Calculated properties

Crystal	Symmetry	Case	Functional	Result
WSiC2	P3m1	(11-20) surface, 6.2 Å film	DFT (PBEsol)	surface energy 2.3 J/m²
Ga<sub>2</sub>N<sub>3</sub>Sc	P6<sub>3</sub>mc, #186	As<sub>N</sub> (next to 3 Ga and 1 Sc), 1/24 substitution	HSE06+D3(BJ)	calculated widest gap near the Fermi level 1.724 eV; calculated gap between filled and empty levels 1.724 eV